First-principles data

- K2ThSeS2 (C2/m), N_Se center, in the growth environment that most promotes this defect: r2SCAN+rVV10 with HSE06 band edges (remark: further charges may be stable) formation energy with the Fermi level at midgap 1.62 eV
- calcium tantalum oxynitride (CaTaO2N) (Pmc2_1), (1 1 0)-oriented surface, outermost layer O (out of Ca2ON), subsurface Ta, ON, Ca2N (out of Ca2ON) and O, from the bulk band edges: HSE06 E_vac − E_VBM 4.33 eV